Simulation summary

FeGeSc2Si (C2/m) by DFT (PBEsol) → E_form -0.85 eV per atom
La2PdRh2 (P4/mbm) by hybrid DFT (HSE06) (remark: doubtful: it includes the strain energy of another functional's geometry) → E_form -0.85 eV per atom
Au4Ba3 (Immm) by vdW-DF3-opt1 (remark: doubtful: it includes the strain energy of another functional's geometry) → E_form -0.74 eV per atom
Al5Co2Ni3 (C2/m) by hybrid DFT (HSE06) → E_form -0.56 eV per atom